Ge(111), H-capped at every top Ge atom, with Br in place of 7.2 H per nm² (A = 1.25 nm² per surface cell) was studied in RPBE//r2SCAN+rVV10 (remark: r2SCAN+rVV10 missed its lab check on level shifts), where its E_vac(modified) − E_vac(unmodified), each relative to the potential deep in the slab equals 1.15 eV.
An Al–Sn defect pair (Al_{Hf}–Sn_{Hf}) in monoclinic HfO2 (charge 0, spin 1/2, about C1 symmetry, nucleus: Al with 6 O at 1.85 to 2.11 Å, part of the defect, 2.11 Å from the atom with the most spin) was studied in DD-PBE0 on HSE06 geometries (remark: a lower, rearranged state exists; the isotropic part lacks core polarization), where its a_iso(²⁷Al) equals -14.8 MHz and its ²⁷Al dipolar hyperfine coupling b (A∥ = a_iso + 2b) equals 0.85 MHz.
Within r2SCAN, F bound to the Mo vacancy in MoN in Pnma (F coordinated by 2 Mo and 3 N, host N displaced from the lattice sites) (remark: not checked against measurements) is found to have a ZPE-uncorrected E_bind(F_i–vacancy) with attraction taken as positive of 2.02 eV and a vacancy trapping energy of interstitial fluorine with zero-point correction (positive when trapping is favorable) of 2.03 eV.
Within r2SCAN, Rh (fcc) sigma-9 (114)[1-10] symmetric tilt boundary containing Ag (one solute per 1.23 nm² of boundary area) (remark: only its sign was checked against measurements; the host has moments that may be an artifact; the fracture surfaces are metastable) is found to have a Rice-Wang ΔW_sep per solute, no solute migration to a better surface site after cleavage (< 0 embrittling) of 0.04 eV and a change in work of separation per unit area (solute left in its as-cleaved position) of 0.01 J/m2.
interstitial hydrogen near the interface between Si3N4 and Si(001) (distance 1.5 Å into a-Si3N4 from interface 2, bonding: 1 N (charge +1), 1 Si (charge -1), EF = VBM of Si, referenced to H2 molecules) was studied in HISS (remark: one site in one model; the H stays a proton, with its electrons on the stack's own atoms; not checked against measurements), where its ΔHf (q = 0) equals 0.81 eV.
Within rev-vdW-DF2, the reaction Hf(CH3)2(Cp)* → Hf(CH3)(Cp)* + CH3* on Hf/N-terminated HfN(100) (remark: the saddle has no imaginary mode on a rigid slab) is found to have a dTS(Hf-C), breaking bond of 3.45 Å, a transition-state net Bader charge of the adsorbate of -0.66 e and an E_ZPE(TS) − E_ZPE(IS) of -0.05 eV.
interstitial In near the interface of a-SiO2 on a-InGaZnO4 (interface model 2) (amorphous SiO2 layer, 0.6 Å away from interface 1, bonded to 6 oxygen atom(s) when the charge is +3 and 6 when it is +1) was studied in r2SCAN (remark: one site in one model; shallow levels aren't counted; includes a wider rearrangement of the stack), where its stable charge q between the valence and conduction band edges of a-InGaZnO4 equals 3 e.
free-standing GeO2 in the rutile structure (P42/mnm, (110) slab, thickness = 4 cation layers) (2×1 cell, 3 O replaced by 2 N, done 1 times on each face per 36 Å²) was studied in one-shot HSE06 on r2SCAN+rVV10 orbitals and geometries (remark: not checked against measurements), where its specific surface energy (mean of both faces, relative to the crystal and free NH3 and H2O at 0 K) equals 2.3 J/m2, its energy relative to the bulk rutile (P42/mnm) phase and free NH3 and H2O at 0 K equals 655.0 meV per cation, its ΔE_rxn for the bare film reacting with NH3 to release H2O, per 3 O exchanged for 2 N (negative = exothermic) equals 2.944 eV and its ΔIP vs. bare film (bulk VBM reference, mean of both surfaces) equals -0.36 eV.
Within HSE06 on r2SCAN+rVV10 geometries, polar orthorhombic (Pca21) Hf0.5Zr0.5O2 with Al on 6.25% of the cation sites and Ta on 6.25% of the cation sites ((001) film at 0% biaxial strain, one quasi-random Hf14Zr14Al2Ta2O64 cell, uniform polarization reversal with the polar and spacer layers swapping roles) (remark: not checked against measurements; may be too low, as this method's own top may lie elsewhere) is found to have a polarization switching barrier of 30.7 meV per formula unit.
polar orthorhombic (Pca21) Hf0.75Zr0.25O2 with Ga on 6.25% of the cation sites and compensating vacancies on 1.56% of the O sites (zero external stress, single Hf23Zr7Ga2O63 SQS cell, concerted ferroelectric switching via tetragonal geometry) was studied in r2SCAN+rVV10 (remark: the tetragonal structure is distorted), where its V/N_cation at the transition state equals 33.38 Å3 and its calculated bandgap (at the transition state) equals 4.2 eV.
Within LAK on r2SCAN geometries, a Zn atom (bonded to 4 O at 1.88 to 2.04 Å) in amorphous In-Ga-Zn oxide (In:Ga:Zn = 2:1:2) (defect-free, quenched sample 5) (remark: such values missed their lab check; a learned potential made the glass) is found to have a ⁶⁷Zn quadrupolar coupling constant C_Q of 33.5 MHz.
A surface Al atom (bonded to 5 O, and to O of the adsorbate; 1.9 Å below the adsorbate-free surface's top heavy atom) beside intact adsorbed Si(OEt)4 on amorphous Al2O3 with a surface OH density of 7.2 nm⁻² (coverage = 0.45/nm2) was studied in r2SCAN ΔSCF on r2SCAN+rVV10 geometries (remark: its lab check passed, but had no case like this; one small patch, and a learned potential made the glass; the surface is metastable, as it has a lower form; its calibration, in a metal, may not carry over), where its Al 2p3/2 binding energy (referenced to the vacuum level of the adsorbate-free surface, calibrated to one measured line) equals 79.96 eV.
Within r2SCAN+rVV10//rev-vdW-DF2, the reaction AlCpI* → Al(Cp)* + I* on Al-terminated Ni2Al3(10-11) (remark: this method puts whole depositions too far uphill) is found to have a ΔrE for separately adsorbed species of -0.24 eV.
The reaction Zr* + 4 F* + 3 SiI4(g) → ZrFI3(g) + 3 SiFI3(g) at the added Zr atom (originally bonded to 6 F) on β-ZrF4(100) + 1 ZrF4 unit (A = 1.54 nm² per surface cell) was studied in rev-vdW-DF2//r2SCAN+rVV10 (remark: r2SCAN+rVV10 missed its lab check on which materials etch), where its overall energy of reaction per atom etched equals 0.87 eV.
CO loss from cyclo[C(CO)CCHCHCH]* on Pt(111) to give cyclo[CCCHCHCH]* and CO* was studied in RPBE//rev-vdW-DF2 (remark: not checked against measurements), where its ΔrE for separately adsorbed species equals -0.06 eV.
Within PBEsol on rescaled r2SCAN geometries, C bound to the W vacancy in WSi2 in I4/mmm (vacancy creation plus C insertion beside 5 Si, CH4 dissociating to supply C and give off H2, removed W at the pure element's chemical potential) (remark: not checked against measurements; vacancy energies converge slowly with the cell's size in this crystal) is found to have a solution energy without ZPE correction of 7.21 eV and an energy of solution corrected for zero-point vibrations using r2SCAN frequencies of 6.67 eV.
La on Zr's site next to Y on Hf's site in HfZrO4 in Pc (polar orthorhombic phase, Hf and Zr in alternate (001) planes, charge -1, spin 1/2, about C1 symmetry, nucleus: Hf with 7 O at 2.02 to 2.27 Å, 4.01 Å from the atom with the most spin) was studied in PBEsol on HSE06 geometries (remark: this charge is never the stable one; the isotropic part lacks core polarization), where its isotropic hyperfine coupling constant of ¹⁷⁷Hf equals 6.22 MHz and its dipolar ¹⁷⁷Hf hyperfine coupling constant T (A∥ = a_iso + 2T) equals 5.06 MHz.
An O atom (bonded to 3 In and 1 Ga at 1.85 to 2.39 Å) in amorphous indium-gallium oxide (2:1 In:Ga) (pristine structure from quench run 7) was studied in r2SCAN with semicore states (remark: such values missed their lab check; a learned potential made the glass), where its ¹⁷O QCC (C_Q) equals 2.38 MHz.
Within r2SCAN with semicore states, a Ga atom (bonded to 4 O at 1.83 to 1.86 Å) in amorphous 1:3:6 indium-gallium-zinc oxide (pristine structure from quench run 8) (remark: such values missed their lab check; a learned potential made the glass) is found to have a ⁷¹Ga quadrupole coupling constant (C_Q) of -7.8 MHz.
Within HSE06, Pt substituting for Nb in zeta-Nb2O5 (remark: this charge state isn't settled) is found to have a minimum Pt–O interatomic distance in charge state +3 of 1.82 Å and an off-center displacement of Pt (charge state +3) of 0.30 Å.
Within r2SCAN, an O atom (bonded to 4 In; 2.93 Å from the defect) at an O vacancy with one H 2.1 Å away (charge -1; as H on metal; the missing O was bonded to 1 In and 3 Zn; the metals nearest to the vacant site are Zn at 1.6 Å, Zn at 1.9 Å, In at 2.0 Å, Zn at 2.7 Å and Zn at 3.3 Å) in amorphous 3:1:1 indium-gallium-zinc oxide (remark: such values missed their lab check; a learned potential made the glass; it may ionize in a larger cell; metals trap two of the electrons, and in HSE06 such forms are almost never as stable as charge +1) is found to have a ¹⁷O QCC (C_Q) of 1.85 MHz and an asymmetry parameter η of the electric field gradient tensor of 0.82.
Within one-shot HSE06 on r2SCAN+rVV10 orbitals and geometries, a slab model of the orthorhombic Pca21 Hf0.5Zr0.5O2 (001) surface (free-standing, 6 cation layers) (polarization parallel to c, Hf and Zr on alternate planes, 1×2 cell, 2 × (OH⁻ added at the polarization's positive face, H⁺ added at its negative face), 2 Dy substituting Hf and 1 O vacancy per 53 Å² cell, dopants in the outermost cation layer at the polarization's negative face) (remark: not checked against measurements; includes a lasting rearrangement of the host; sensitive to the arrangement of H; the k-mesh can miss a band edge; 4f levels left out) is found to have an IP of the P+ surface of 7.52 eV, an IP on the negative side of the polarization of 7.33 eV, an E_vac − E_CBM at the positive polar face of 2.21 eV, a χ (P⁻ surface) of 2.02 eV and a calculated bandgap (counting any surface states) of 5.3 eV.
An Al–Mg defect pair (Al_{Ga}–Mg_{Ga}) in α-GaN (charge 0, spin 1/2, about C1 symmetry, nucleus: Mg with 4 N at 2.04 to 2.05 Å, part of the defect, 2.05 Å from the atom with the most spin) was studied in HSE06 (remark: may not be the lowest state of this charge; not fully relaxed; the cell is far too small for this state; the isotropic part lacks core polarization), where its ²⁵Mg isotropic hyperfine coupling constant equals 2.02 MHz and its anisotropic ²⁵Mg hyperfine coupling constant b (A∥ = a + 2b) equals -0.17 MHz.
the reaction Ti(CH3CH(CH3)O)2* → Ti(CH3CH(CH3)O)* + CH3CH(CH3)O* on Si/Ti-terminated C54-TiSi2(131) (axes a < b < c) was studied in r2SCAN+rVV10//rev-vdW-DF2 (remark: this method puts whole depositions too far uphill), where its ΔrE for separately adsorbed species equals 1.11 eV.
an added Ta atom in a-SiCN:H (H content 39 at.%) (lowest-energy site per supercell, averaged over supercells) was studied in r2SCAN+rVV10 on r2SCAN geometries (remark: not checked against measurements; the glass is a bond-switching model), where its double donor level (+2/+1) above Ev equals 0.11 eV and its donor level (+1/0) above Ev equals 1.96 eV.
The reaction P-O + H2S → P-SH + H-O of one molecule with one P-O bond in glassy phosphosilicate network of composition Si32P4O74 with 0.125 P atoms per Si (single representative site, bond length 1.55 Å, bond angle 152° at the leaving O, nearest neighbors 4 O for the attacked P and 1 P and 1 Si for the leaving O) was studied in r2SCAN+rVV10 (remark: this method missed its lab check on reaction energies; the glass is a bond-switching model), where its E(product) − E(empty glass) − E(free molecule) equals 0.71 eV.
SiH3SiH2SiH2* → SiH2SiH2* + SiH3* on the Ni/Si-terminated NiSi(010) surface (b < a < c) was studied in harmonic transition-state theory on optB88-vdW//rev-vdW-DF2 (remark: the same calculation in rev-vdW-DF2 missed its lab check on barriers; a pose with a barely broken bond is lower), where its log10 kb (s⁻¹ per site, unit coverages) at 300 °C equals 5.0.
the reaction SiHCl3* → SiCl3* + H* on Si-terminated PtSi(011) (axes b < a < c) precovered with 6.3 Cl per nm² (1.58 nm² cell) was studied in harmonic transition-state theory on r2SCAN+rVV10//rev-vdW-DF2 (remark: the same calculation in rev-vdW-DF2 missed its lab check on clean surfaces' barriers; the surface itself rearranges; may be too fast, as any rise to the separated fragments isn't counted), where its log10 of the forward rate coefficient in s⁻¹ at 200 °C equals -3.9, its log10 of the forward rate coefficient in s⁻¹ at 300 °C equals -1.2, its log10 of the forward rate coefficient in s⁻¹ at 400 °C equals 0.6 and its log10(sr) at 300 °C, with sr the reactive sticking coefficient without blocking by the layer equals -14.6.
F on O's site next to Li on Ga's site in beta-Ga2O3 in C2/m (charge +1, spin 1, on the Ga site with 4 O at a mean 1.84 Å and the O site with 3 Ga at a mean 1.91 Å, about Cs symmetry, nucleus: Ga with 6 O at 1.93 to 2.07 Å, 2.01 Å from the atom with the most spin, mean of 2 alike) was studied in HSE06 (remark: the isotropic part lacks core polarization), where its gallium-69 contact hyperfine constant equals -28.6 MHz and its Ga-69 dipolar hyperfine constant A_dip (A∥ = A_iso + 2A_dip) equals -0.27 MHz.
The etch step (*N)SiF3 + CF4(g) → *N(CF3) + SiF4(g) (CF4 breaking the last Si-N back bond; once the site has reacted with 2 HF) on amorphous Si3N4 surface with 4.3 F/nm² and 4.3 NH/nm² (Si center with bond distances of 1.57, 1.58 and 1.58 Å to F and 1.67 Å to N before reaction, 1.67 Å bond cleaved, 1.16 nm² simulation cell) was studied in r2SCAN+rVV10 (remark: its edge-sharing tetrahedra may be unusually reactive; one patch of a glass that a learned potential made; one site of one small amorphous model; the surface is metastable, as it has a lower form), where its top of the slab's occupied states relative to vacuum at the end of the step, with any evolved gas removed equals -6.36 eV, its E_LUMO − E_vac of the slab (after the step, any gaseous product desorbed) equals -2.09 eV and its outward surface dipole change per cell from before to after the step, with any gas-phase product removed equals -0.10 e Å.
Within HSE06, a missing N atom near the SiO2-on-Si3N4 interface (0.7 angstroms inside the Si3N4 (amorphous) from interface 1) (remark: one site in one model; a metastable level; the defect moves or rebonds away from this site; this method missed its lab check) is found to have a (+1/0) charge transition level above the VBM of amorphous Si3N4 of 3.44 eV.
Within HSE06, Pd substituting for Al in ordered Ga0.125Al0.875N in Cm (ordered compound, not a random alloy, Wyckoff site 2a, 4 × N at d_avg = 1.90 Å) (remark: less sure for a partly filled d or f shell; the host's gap may be too narrow) is found to have a triple acceptor level (-2/-3) above Ev of 4.34 eV and a triple acceptor level (-2/-3) below Ec of 0.89 eV.